step NH3* + Cl* → NH2* + HCl* on Rh(111) with a preadsorbed Cl coverage of 6.0 nm⁻², cell cross-section 1.01 nm^2 by rev-vdW-DF2 (remark: not checked against measurements) -> energy of reaction with all species adsorbed separately 1.40 eV
gas-phase dissociative electron attachment e⁻ + SnCl(NMe2) → Sn(NMe2)⁻ + Cl by r2SCAN-D4//ωB97X-D3(BJ) (remark: not checked against measurements) -> 0 K thermochemical threshold energy 3.39 eV
amorphous TiO2 with 4.1 OH/nm², reaction O-H* + TiCl4 → O-TiCl3* + HCl, surface cell area 1.46 nm², p = 10 Pa by transition-state theory on HSE06-D3(BJ)//r2SCAN+rVV10 (remark: r2SCAN+rVV10 missed its lab check on sticking probabilities; a higher saddle may lie on the way; one patch of a glass that a learned potential made; the adsorbed molecule has a nearly broken bond) -> base-10 logarithm of the per-site net rate in s⁻¹ at 150 °C, assuming no competing reactions 4.3, base-10 logarithm of the per-site net rate in s⁻¹ at 250 °C, assuming no competing reactions 4.2, base-10 logarithm of the per-site net rate in s⁻¹ at 350 °C, assuming no competing reactions 4.2, base-10 logarithm of the per-site net rate in s⁻¹ at 450 °C, assuming no competing reactions 4.2
aqueous cleavage of the Si-N bond of Si(NH2)2(OH)-NHSiH3 (a cluster model of silicon nitride) by water (helped by acetic acid), associative attack at 1 molar etchant, with 3 more water molecules included explicitly by ωB97M-V/SMD//B3LYP-D4 (remark: this method missed its lab check) -> ΔE_elec of the reactant complex vs. separated reactants -60.6 kJ mol⁻¹, electronic energy of TS1 (Si–O bond formation) relative to the isolated reactants -51.9 kJ mol⁻¹, electronic energy of the first intermediate (adduct) relative to the separated reactants -61.7 kJ mol⁻¹, ΔE_elec of the H-transfer transition state TS2 vs. separated reactants -61.6 kJ mol⁻¹, relative electronic energy of the second intermediate (adduct, separated reactants set to zero) -81.4 kJ mol⁻¹, TS3 electronic energy relative to the sum of the isolated reactant energies (2-fold H transfer) -68.0 kJ mol⁻¹
amorphous InGaZnO4 of low density (5.53 g/cm³), In atom (bonded to 5 O at 2.03 to 2.50 Å), defect-free, quenched sample 6 by HSE06 on r2SCAN geometries (remark: such values missed their lab check, which had only other elements; a learned potential made the glass) -> ¹¹⁵In C_Q 324 MHz
(312) twin interface in NiSi (MnP type) by RPBE (remark: not checked against measurements; a lower structure may exist) -> work of separation of the interface 2.21 J/m2
bare TiN(100), reaction CF3C2H4SH → C3H4F3S* + H* (by C-H scission, with the H going to the surface's N), 1.16 nm² cell, gas at 10 Pa by transition-state theory on r2SCAN+rVV10 (remark: this method missed its lab check on sticking probabilities; the product can fall back, so it assumes a further step that takes 1 s; with estimated vibrations) -> base-10 logarithm of the per-site net rate in s⁻¹ at 150 °C, assuming no competing reactions -9.5, base-10 logarithm of the per-site net rate in s⁻¹ at 250 °C, assuming no competing reactions -10.5, base-10 logarithm of the per-site net rate in s⁻¹ at 350 °C, assuming no competing reactions -11.0, base-10 logarithm of the per-site net rate in s⁻¹ at 450 °C, assuming no competing reactions -11.4
hydroxylated m-HfO2(-111) (2.3 terminal OH/nm², 2.3 bridging OH/nm²), (dimethylamino)trimethylsilane adsorbed, simulation cell cross-section 1.31 nm² by transition-state theory on ωB97M-V//r2SCAN+rVV10 (remark: not checked against measurements) -> activation energy of non-dissociative desorption at 250 °C (Arrhenius) 1.19 eV, lg(k_des/s⁻¹), molecular desorption, T = 150 °C 5.7, lg(k_des/s⁻¹), molecular desorption, T = 250 °C 8.5, lg(k_des/s⁻¹), molecular desorption, T = 350 °C 10.3, lg(k_des/s⁻¹), molecular desorption, T = 450 °C 11.6
bare, unpassivated (001) surface of the C54 polymorph of TiSi2, Cl atom (bonded to 2 Ti of the surface) of reacted HCl (split into Cl (on Ti) and H (on Si and Ti)), surface coverage 0.64 nm⁻² by r2SCAN on r2SCAN+rVV10 geometries (remark: the thin slab distorts; the surface is metastable, as it has a lower form; includes a rearrangement of the slab; other products may be lower) -> Bader charge on Cl in the ground state -0.70 e, final-state partial charge on Cl from Bader analysis, including the charge of the core hole -0.08 e, Bader electron gain ΔN of the adsorbate in response to core ionization (overestimates the transferred charge) 0.37
bare Cu(111), reaction [C6H6N]* + HfCpCl3 → Cl* + [C6H6N]Hf(C5H5)Cl2 (HfCpCl3 = trichloro(cyclopentadienyl)hafnium) at a full inhibitor layer of aniline (bound by aniline → C6H6N* + ½ H2; 5.4 per nm²), less one molecule per cell,, 1.48 nm² cell by r2SCAN+rVV10 (remark: not checked against measurements) -> E(separated products) − E(separated reactants) 0.10 eV
shorted FeCAP made of (001)-oriented Pca21 Hf0.5Zr0.5O2 and Rh(111) electrodes, 8 cation planes thick, ordered alloy, fcc Rh strained to fit the film, abrupt single-domain model, polarization counted from cubic fluorite, at the interface that the polarization points away from by r2SCAN+rVV10 (remark: not checked against measurements; the electrode is strained by up to 5.4%) -> N_contacts/A for Hf(film)–Rh(electrode) 11.4 per nm², d_min(Hf_film–Rh_electrode) 3.03 Å, ⟨d⟩ of Hf(film)–Rh(electrode) contacts 3.45 Å
O(2×1)/Mo(110) with threefold-hollow adsorption at θ_O = 0.5, surface Mo atom (bonded to O and 10 Mo, and to C of the adsorbate; 1.0 Å below the adsorbate-free surface's top heavy atom) beside intact adsorbed CO, surface coverage 0.89 nm⁻² by PBEsol ΔSCF on r2SCAN+rVV10 geometries -> binding energy of the Mo 3d5/2 photoemission line (zero at the Fermi level, calibrated using one measured line) 228.00 eV, Mo 3d5/2 BE shift from the substrate signal 0.10 eV
anatase TiO2 with 2 In for Ti and 2 Ta for Ti in 8 formula units, lowest arrangement found, stress-free, space group P-1, the ideal anatase cell's axes a ≤ b, single domain at 0 K and fixed strain by DFT-LDA (remark: the same calculation in r2SCAN+rVV10 missed its lab check) -> smallest principal component of the static permittivity tensor 15.2, intermediate principal component of the diagonalized static dielectric tensor 43.2, static relative permittivity εr (maximum principal value) 59.8
gaseous S2⁻, doublet, anion of: disulfur by ωB97X-D3(BJ) -> partial charge per S atom (Hirshfeld) -0.50 e, Hirshfeld spin density on each sulfur atom 0.50
clean W(110) surface, tetrakis(dimethylamido)hafnium adsorbed on a full inhibitor layer of (diethylamino)trimethylsilane (bound by SiMe3(NEt2) → SiC7H18N* + ½ H2; 2.0 per nm²), simulation cell cross-section 1.48 nm² by transition-state theory on optB88-vdW//r2SCAN+rVV10 (remark: not checked against measurements; its electronic state is in doubt; with estimated vibrations) -> activation energy of non-dissociative desorption at 250 °C (Arrhenius) 0.91 eV, lg(k_des/s⁻¹), molecular desorption, T = 150 °C 8.2, lg(k_des/s⁻¹), molecular desorption, T = 250 °C 10.3, lg(k_des/s⁻¹), molecular desorption, T = 350 °C 11.7
Sc in place of Al paired with a vacancy of N at the 180° domain wall on (10-10) in wurtzite AlN, the zigzag inversion boundary IDB*, charge +1, defect at (0.333, 0.667, 0) and (-0.333, 0.333, 0) of the non-polar parent's cell, one defect per 185 Å² of wall, wall moving held flat by PBEsol on r2SCAN+rVV10 geometries (remark: not checked against measurements) -> DW migration barrier, defect-free, same wall area 5.594 eV
non-crystalline In–Ga–Zn oxide with [In]:[Ga]:[Zn] = 4:2:3, O atom (bonded to 1 In, 1 Ga and 2 Zn; 3.05 Å from the defect) at interstitial H (charge -1; as a hydroxyl; nearest metals Zn at 2.4 Å, Zn at 2.6 Å, Ga at 2.7 Å, In at 2.8 Å and In at 2.8 Å) by LAK on r2SCAN geometries (remark: such values missed their lab check; a learned potential made the glass; metals trap two of the electrons, and in HSE06 such forms are almost never as stable as charge +1) -> C_Q(¹⁷O) 1.39 MHz
non-defect O atom near the interface of a-In3GaZn2O8 with an a-Al2O3 overlayer, 5.2 Å into the amorphous Al2O3 from interface 1, total charge +1, reaction: O-H → H on another O, sought towards the channel's middle by HISS + transition-state theory with a kT/h prefactor (remark: one path at one site in one model; not checked against measurements) -> log10 of the forward rate constant (s⁻¹) from the ZPE-corrected barrier at 125 °C 7.9, log10 of the forward rate constant (s⁻¹) from the ZPE-corrected barrier at 400 °C 10.2, decadic logarithm of the ZPVE-corrected rate constant of the reverse reaction in s⁻¹ at 125 °C 5.0, decadic logarithm of the ZPVE-corrected rate constant of the reverse reaction in s⁻¹ at 400 °C 8.5
nitrogen vacancy (V_N) in the vicinity of the Si4O5N2/Si(001) interface, 3.7 Å from interface 2 in a-Si4O5N2, coordinated by 3 Si by TASK (remark: one site in one model; a metastable level in HSE06; the same calculation in HSE06 missed its lab check) -> E(0/-1) − EV, with EV of Si 0.78 eV
clean Ta(110) surface, etch step ClF3(g) → Cl (on 3 Ta) + 3 F (each on 3 Ta) (ClF3 breaking its Cl-F bond), 1.23 nm^2 surface supercell by r2SCAN+rVV10 (remark: not checked against measurements; no saddle was found) -> activation energy from the initial state 0.00 eV
amorphous Ga-Zn mixed oxide with a molar Ga-to-Zn ratio of 1:5, Ga atom (neighbours O at 1.84, 1.85 and 1.87 Å; nearest metal Zn at 2.91 Å; 1.74 Å from the defect) with the most spin in its sphere at an O vacancy (charge +1; the missing O was bonded to 1 Ga and 3 Zn; nearest metals Ga at 1.7 Å, Zn at 1.9 Å, Zn at 2.5 Å, Zn at 2.7 Å and Ga at 3.2 Å) by LAK on r2SCAN geometries (remark: a learned potential made the glass; this form is never the stable one in HSE06) -> Ns↑ − Ns↓ in the atom's PAW sphere 0.108 electrons, α minus β p-electron population in the atom's PAW sphere 0.108 electrons, d-orbital spin population in the atom's PAW sphere 0.003 electrons
gas-phase dissociative ionization e⁻ + TeCl(OiPr) → Te(OiPr)⁺ + Cl + 2 e⁻ by ωB97M-V//ωB97X-D3(BJ) (remark: not checked against measurements) -> 0 K thermochemical threshold energy 10.79 eV
wurtzite GaN (space group P63mc), As on N's site next to interstitial H, charge -1, Cs symmetry, local vibrational mode: the highest of 3, mainly a stretch of Ga-H by r2SCAN meta-GGA -> mode frequency (harmonic) 1872 cm-1, ω_harm (defect H → D) 1336 cm-1
interstitial oxygen in a monoclinic HfO2(010) stack between TiN(001) electrodes, interface 1, 2.1 Å from the electrode's surface plane, 9.4×10¹³ /cm² by HSE06 hybrid DFT (remark: one site in one model; the defect moves or rebonds away from this site; includes another atom's leaving its site; includes a wider rearrangement of the stack; only its sign was checked against measurements) -> electron barrier shift (positive for an increase in effective work function) 0.65 eV